Crystal  System  Method  Remark  Excess specific resistance relative to the clean boundary [fΩ m²]  Area-normalized resistance [fΩ m²]  Mean electron reflectivity [%]  Landauer conductance per unit cross-sectional area [×10¹⁵ S/m²]
Ti at the (221)[1-10] Σ9 STGB of fcc Ir  solute in place of Ir, solute density per area 2.25 nm⁻²  r2SCAN + Landauer transport  this method missed its lab check on pure metals' clean boundaries; may not be converged  0.161  0.795  60.9  0.7658
Cl solute at the Σ9 (221)[1-10] STGB in bcc W  solute in place of W, solute density per area 1.11 nm⁻²  r2SCAN + Landauer transport  this method missed its lab check on pure metals' clean boundaries; may not be converged  0.15  2.00  62.4  0.3129